Computed values

With r2SCAN, we obtain for Ag2MgI4 (space group No. 121) a magnetic moment of 0.0 μB/atom.
With r²SCAN+rVV10, we obtain for vacancy-ordered double perovskite Cs2HfBr6 a magnetic moment of 0.0 μB/atom.